Calculated properties

* HfFe6Ir (space group P4/mmm), on the lattice of VFe6Ir: PBEsol+DMFT largest lasting moment of a d shell in the paramagnet 1.914 μB, largest instantaneous moment of a d shell 2.414 μB
* Co<sub>2</sub>Sn<sub>3</sub> (space group P6<sub>3</sub>/mmc): v2-sregTM density of states within about 0.2 eV of the Fermi level 0.714 states/eV per atom
* Pt<sub>3</sub>Cu<sub>4</sub> (space group R3m): TPSS density of states within about 0.2 eV of the Fermi level 0.494 states/eV per atom
* Hf<sub>4</sub>ZrS<sub>9</sub>Te (space group P3m1), -0.5% biaxial strain parallel to (0001): r2SCAN+D3(BJ) lattice constant a 3.638 Å, lattice constant c 29.91 Å, density 5.915 g/cm³, mean distance to the nearest neighbour 2.558 Å, shortest distance from S to its first shell of neighbours 2.497 Å, longest distance from S to its first shell of neighbours 2.560 Å
* Li<sub>7</sub>Ni<sub>2</sub> (space group P-31m): HSE calculated band gap 0.0 eV
* SnSi8C (space group R3m): GFN1-xTB (tight binding) volume 21 Å³ per atom
* In2AlAs3 (space group Imm2): GGA-PBEsol lowest optical phonon at the zone centre (negative if imaginary) 50.19 cm⁻¹
* Ba<sub>2</sub>YZrO<sub>6</sub> (space group C2/m), +0.75% biaxial strain parallel to (010): SCAN calculated band gap 0.0 eV
* MgSn<sub>4</sub>S<sub>5</sub> (space group I4/m): MACE-MPA-0 (machine-learned potential) volume 24 Å³ per atom
* Zr<sub>4</sub>Pt<sub>4</sub>SnGeSi<sub>2</sub> (space group Pm): HSE calculated band gap 1.5 eV
* Ag<sub>3</sub>BiSe<sub>4</sub> (space group I-42m): HSE calculated band gap 0.0 eV
* ZnAl<sub>3</sub>AsSe<sub>4</sub> (space group P1): PET-MAD-S 1.6+D3(BJ) (machine-learned potential) energy of formation -0.9 eV per atom
* Rh<sub>2</sub>Co<sub>8</sub>Ni (space group C2/m): GGA-PBEsol net moment 1.4 μB per atom
* NbZr<sub>3</sub>Se<sub>6</sub>Te<sub>2</sub> (space group P3m1): r2SCAN+D3(BJ) energy of formation -1.2 eV per atom
* Au<sub>5</sub>Pd (space group P4/mmm): PET-OMat-S (machine-learned potential) volume 17 Å³ per atom
* C<sub>8</sub>H<sub>18</sub>N<sub>2</sub>O<sub>4</sub> (space group C2/m), at 1.5 GPa: r2SCAN+D3(BJ) calculated smallest direct gap 5.371 eV